First-principles data

WC predicts that Sc2Se2Te (space group Immm) (biaxial ε∥ = +0.5%, (100) plane) has a calculated min. direct gap of 1.195 eV.